Calculated properties

At the GGA-PBEsol level, NaO in P-6m2 shows an ε∞ (isotropic average) of 2.621 and a zero-frequency electronic refractive index (directional average) of 1.619.
At the GGA-PBEsol level, TaTiN2 in Pmn21 (at the lattice parameters of TaWN2) shows a DOS within ~0.2 eV of EF of 0.636 states/eV per atom.
At the r²SCAN level, Pt2CuAl3 in P-3m1 shows a frequency of the lowest Γ-point optical mode (negative values denote imaginary frequencies) of 59.54 cm-1.
According to HSE, Ir3Ga in P4/mmm has a DOS within ~0.2 eV of EF of 0.559 states/eV per atom and an average Fermi velocity of 5.799 10⁵ m/s.
According to revTPSS, CsRb2BiF6 in R3 (remark: doubtful: it includes the strain energy of another functional's geometry) has a ΔEf of -2.63 eV atom⁻¹.
According to HSE, Sc4Al3N7 in R3m has a ΔEf of -1.69 eV atom⁻¹.
At the GGA-PBEsol level, Sc3Rb2CuO6 in C2/m (remark: doubtful: it relaxed to a cell whose proportions differ from the given one's by over 8%) shows a hole eff. mass (directional harmonic avg.) of 2.376 m_0, a highest phonon frequency at q = 0 for the cell used in the calculation of 579.1 cm-1, a median energy of optical excitations of 7.139 eV and an E_mix (ref. ScCuO2 and ScRbO2, both R-3m) of 134.3 meV per atom.
At the OFR2 level, WCuAl2 in P4/mmm shows a calculated band gap of 0.00 eV.
According to HSE, Li3YSc2S3Te3 in P31m (remark: doubtful: it includes the strain energy of another functional's geometry) has an E_mix (ref. LiYSTe and LiScSTe, both P3m1) of 4.391 meV per atom.
At the rVV10 level, InSbTe3 in R3m (shear strain of +1.5% between the [1-100] and [0001] directions) (remark: without LO-TO splitting) shows an ω_max(Γ) of 149 cm-1.
According to GGA-PBEsol, LaGa2AlSb4 in C2/m (at the lattice parameters of InGa2AlSb4) has a calculated band gap of 0.00 eV.
According to PBEsol+U, La2YCu3O6 in C2/m has a calculated band gap of 2.99 eV.
According to GGA-PBEsol, SrIr2Ge2 in Fmmm has a cell volume per atom of 18.6 Å^3/atom.
According to PET-MAD-S 1.6+D3(BJ) (machine-learned potential), Bi2S2Se in R-3m has a ΔEf of -0.47 eV atom⁻¹.
According to HSE, SnGe5C2 in R3m (-0.75% biaxial strain in the (0001) plane) has a cell volume per atom of 18.4 Å^3/atom.
According to r²SCAN, K3H2Cl in P-3m1 has a static dielectric constant κ of 6.4.